r2SCAN+rVV10 predicts that Me2O adsorbed on α-cristobalite SiO2(101) with 4.9 single silanols per nm² (0.61 intact molecules per nm²) (remark: this method missed its lab check) has an adsorption energy, negative when adsorption is favourable of -0.68 eV.